First-principles data

Calculations on the (110) surface plane of tetragonal Sc5Co4Sn intermetallic (P4/mmm, tetragonal) (8.7 Å thin film) with DFT-HSE06 (remark: doubtful: it includes the strain energy of another functional's geometry) yield a surface energy of 1.54 J/m².

Calculations on K2FeRuS6 (R3m) with LDA (VWN) (remark: doubtful: it includes the strain energy of another functional's geometry) yield a KRuS3–KFeS3 mixing energy (R-3m endmembers as reference) of 2.496 meV atom⁻¹.

With DFT-PBEsol, we obtain for rhombohedral In4HgP4S (R3m, rhombohedral) a single-crystal elastic constant C13 of 39.65 GPa, a single-crystal elastic constant C33 of 120.8 GPa, a single-crystal elastic constant C44 of 25.33 GPa, a Poisson's ratio (Hill) of 0.306, a longitudinal sound speed in the polycrystalline material of 4.412 km s⁻¹ and a transverse sound velocity v_t of the polycrystalline aggregate of 2.332 km s⁻¹.

Calculations on monoclinic SnPb2MgSe2S2 (P2_1/m, monoclinic) with DFT-r2SCAN (remark: doubtful: it includes the strain energy of another functional's geometry) yield a ΔH_f of -0.79 eV atom⁻¹.

With DFT-HSE06, we obtain for the (110) surface plane of tetragonal Ta4Nb4Mo intermetallic (I4/mmm, tetragonal) (13.8 Å thin film) a computed energy band gap of 0.00 eV.

Calculations on the (100) surface of SrSnS2 (Pmn21) (8.3 Å film) with WC yield a CBM depth below vacuum of 3.20 eV.

Calculations on Br replacing O (site 3 of 3) in monoclinic NbCsP2O8 (C2/m, monoclinic) (substitution level 1/24) with DD-RSH-CAM (remark: doubtful) yield a computed max. energy gap near E_F of 4.128 eV.

With DFT-PBEsol, we obtain for Si substituting for Ge in BaGaGe (P63/mmc) (25% Si) an average DOS within approximately ±0.4 eV of the Fermi level of 0.482 states/eV per atom.

With BEEF-vdW, we obtain for a neutral Zr-on-Zn antisite in Zr5Zn2Sn (Fmmm) (32-atom cell, from the pure elements) (remark: doubtful: it includes the strain energy of another functional's geometry) a defect formation energy of 0.66 eV.

Calculations on W replacing Zr in cubic ZrRhZnIn intermetallic (F-43m, cubic) (substitution level 1/8) with r2SCAN+SOC yield an average DOS within approximately ±0.4 eV of the Fermi level of 0.250 states/eV per atom.

With r2SCAN+rVV10, we obtain for the (100) surface plane of tetragonal CoNi2Zn intermetallic (I4/mmm, tetragonal) (5.3 Å thin film) an average DOS within approximately ±0.2 eV of the Fermi level of 0.715 states/eV per atom, a DOS spin polarization near E_F of -47.83 % and a maximum spin magnetic moment on a single atom of 2.119 μ_B.

With DFT-r2SCAN, we obtain for Cs2CaI4 (I4/mmm) a ΔH_f of -1.96 eV atom⁻¹.

With DFT-PBEsol, we obtain for S substituting for N (next to 1 Hf, 3 Nb and 2 Zr) in HfZrNb2N4 (P-1) (1 in 16) (remark: doubtful: the cell isn't fully relaxed) an average DOS within approximately ±0.4 eV of the Fermi level of 0.294 states/eV per atom.

Calculations on Se substituting for O (3-fold site) in K2Li2RhO4 (C2/m) (1 in 16) with r2SCAN+D3(BJ) (remark: doubtful: it includes the strain energy of another functional's geometry) yield a substitutional energy of 2.91 eV.

Calculations on the (101) surface plane of tetragonal Ti5Ru4Pd intermetallic (P4/mmm, tetragonal) (9.0 Å thin film) with PET-OMat-S (machine-learned potential) yield a surface energy of 2.52 J/m².

With DFT-HSE06, we obtain for neutral Ni on the Ti site (site 2 of 2) in orthorhombic Al2GaNiRh2Ti3 (Amm2, orthorhombic) (27-atom host supercell) an average DOS within approximately ±0.4 eV of the Fermi level of 0.388 states/eV per atom.

Calculations on the (100) surface plane of orthorhombic NiTiGeSi (Pmn2_1, orthorhombic) (5.8 Å thin film) with DFT (LDA) (remark: doubtful: it includes the strain energy of another functional's geometry) yield a surface energy of 1.60 J/m².

Calculations on hexagonal Ca3Mg3In2 intermetallic (P-62m, hexagonal) with DFT-r2SCAN yield a lattice constant a of 7.985 Å and a c of 4.272 Å.

With DFT (LDA), we obtain for Zn replacing Ag in orthorhombic BaAg2 intermetallic (Cmmm, orthorhombic) (substitution level 1/16) (remark: doubtful) an average DOS within approximately ±0.4 eV of the Fermi level of 0.436 states/eV per atom.

Calculations on tetragonal Rh2AuIn intermetallic (P4/mmm, tetragonal) with WC yield an average DOS within approximately ±0.4 eV of the Fermi level of 0.867 states/eV per atom.

Calculations on rhombohedral CoNiCu2 intermetallic (R-3m, rhombohedral) with DFT-PBEsol yield a frequency of the lowest Γ-point optical mode (negative values denote imaginary frequencies) of 96.68 cm^-1.

With TM, we obtain for Cd substituting for In (site 2 of 3) in In3B3P5As (P3m1) (1 in 9) (remark: doubtful: it includes the strain energy of another functional's geometry) a substitutional energy of 0.03 eV.

Calculations on tetragonal Hf4SiP (P4/mcc, tetragonal) with r2SCAN+D3(BJ)-ATM+SOC yield an average DOS within approximately ±0.4 eV of the Fermi level of 0.363 states/eV per atom.

With DFT-PBEsol, we obtain for the (100) surface plane of orthorhombic silver antimony disulfide (Pnma, orthorhombic) (6.2 Å thin film) a surface energy of 0.37 J/m².